formula; space group; case; functional; remark; result
SiC; F-43m; Ti on Si's site at the C core of the Lomer edge dislocation, Burgers vector 1/2⟨110⟩, line along ⟨110⟩, glide plane (001), core structure: 5/7 ring, one defect per 12.3 Å of line; dielectric-dependent r2SCAN hybrid on r2SCAN geometries; "the same calculation in r2SCAN missed its lab check in Si; the crystal between the cell's cores is strongly sheared"; dislocation binding energy of the defect with charge 0, positive if attractive 1.34 eV
InP; F-43m; P vacancy at the P core of the perfect 60° dislocation, Burgers vector 1/2⟨110⟩, line along ⟨110⟩, glide plane (111), core structure: glide set, with a 5/7 ring and a single period, one defect per 16.7 Å of line; r2SCAN; "this method missed its lab check in Si; includes the potential of a charged line, which depends on the cell"; "segregation energy to the dislocation with EF at VBM + 0.53 eV, sign chosen so that positive means attraction 2.11 eV; segregation energy to the dislocation with EF at VBM + 0.89 eV, sign chosen so that positive means attraction 2.01 eV"
cubic gallium(III) arsenide (GaAs); F-43m, No. 216; gold on the gallium sublattice at the As-core 90° Shockley partial dislocation, Burgers vector 1/6⟨112⟩, line along ⟨110⟩, glide plane (111), core structure: glide set, with the double-period reconstruction, one defect per 16.0 Å of line; HSE06 on r2SCAN geometries; "the same calculation in r2SCAN missed its lab check in Si; includes the potential of a charged line, which depends on the cell"; "defect–dislocation interaction energy at EF = Eg/2 above the VBM, attraction counted as positive, charge -2 at the core and -1 in bulk 1.31 eV; dislocation binding energy of the defect with charge -1, positive if attractive 1.26 eV; dislocation binding energy of the defect with charge -2, positive if attractive 1.32 eV"
cubic silicon (Si); Fd-3m, No. 227; substitutional Au on the Si site at a perfect screw dislocation, Burgers vector 1/2⟨110⟩, line along ⟨110⟩, core structure: glide set, reconstructed with a double period, one defect per 15.4 Å of line; r2SCAN; this method missed its lab check; "segregation energy to the dislocation with EF at VBM + 0.21 eV, sign chosen so that positive means attraction 1.57 eV; segregation energy to the dislocation with EF at VBM + 0.57 eV, sign chosen so that positive means attraction 1.64 eV"
cubic gallium(III) phosphide (GaP); F-43m, No. 216; Cu_i at the 30° Ga-core Shockley partial, Burgers vector 1/6⟨112⟩, line along ⟨110⟩, glide plane (111), core structure: glide set, with its core atoms paired along the line, one defect per 15.4 Å of line; dielectric-dependent r2SCAN hybrid on r2SCAN geometries; "the same calculation in r2SCAN missed its lab check in Si; includes the potential of a charged line, which depends on the cell"; dislocation binding energy of the defect with charge +1, positive if attractive 0.72 eV
AlAs; F-43m; Be on Al's site at the Al core of the perfect 60° dislocation, Burgers vector 1/2⟨110⟩, line along ⟨110⟩, glide plane (111), core structure: glide set, with a 5/7 ring and a single period, one defect per 16.1 Å of line; dielectric-dependent r2SCAN hybrid on r2SCAN geometries; "the same calculation in r2SCAN missed its lab check in Si; includes the potential of a charged line, which depends on the cell"; dislocation binding energy of the defect with charge -1, positive if attractive 0.51 eV
cubic germanium (Ge); Fd-3m, No. 227; substitutional Co on the Ge site at a perfect screw dislocation, Burgers vector 1/2⟨110⟩, line along ⟨110⟩, core structure: glide set, reconstructed with a double period, one defect per 16.1 Å of line; dielectric-dependent r2SCAN hybrid on r2SCAN geometries; "the same calculation in r2SCAN missed its lab check in Si; an electronic state is unsure"; E_bind to the dislocation, positive when bound, EF at 48% of Eg from the valence band maximum, q_core = -1 and q_bulk = -2 0.76 eV
hexagonal aluminum nitride (AlN); P6_3mc, No. 186; Ti_Al at a c-type screw threading dislocation, b = [0001], u = [0001], lowest-energy core of those found, linear defect density 1/(10.0 Å); r2SCAN; this method missed its lab check in Si; "defect–dislocation interaction energy at EF = Eg/2 above the VBM, attraction counted as positive, charge 0 at the core and +1 in bulk 1.28 eV; dislocation binding energy of the defect with charge +1, positive if attractive 1.22 eV; dislocation binding energy of the defect with charge 0, positive if attractive 2.05 eV; dislocation binding energy of the defect with charge -1, positive if attractive 3.74 eV"
Ta; Im-3m; Ni on Ta's site at the 1/2⟨111⟩ screw dislocation, Burgers vector 1/2⟨111⟩, line along ⟨111⟩, one defect per 8.5 Å of line; RPBE on PBEsol geometries; the same calculation in r2SCAN missed its lab check; Eb to the dislocation, positive if attractive 0.15 eV
GaN; P63mc; interstitial Be at the threading edge (a-type) dislocation, Burgers vector 1/3⟨11-20⟩, line along [0001], glide plane (1-100), core structure: 5/7 ring, one defect per 10.4 Å of line; HSE06 on r2SCAN geometries; the same calculation in r2SCAN missed its lab check in Si; "segregation energy to the dislocation with EF at VBM + 1.6 eV, sign chosen so that positive means attraction 3.80 eV; segregation energy to the dislocation with EF at VBM + 2.8 eV, sign chosen so that positive means attraction 6.20 eV"
cubic carbon (C); Fd-3m, No. 227; N interstitial at the 30° Shockley partial dislocation, Burgers vector 1/6⟨112⟩, line along ⟨110⟩, glide plane (111), core structure: glide set, with its core atoms paired along the line, one defect per 10.1 Å of line; HSE06 on r2SCAN geometries; the same calculation in r2SCAN missed its lab check in Si; "segregation energy to the dislocation with EF at VBM + 0.07 eV, sign chosen so that positive means attraction 4.88 eV; segregation energy to the dislocation with EF at VBM + 5.13 eV, sign chosen so that positive means attraction 5.24 eV"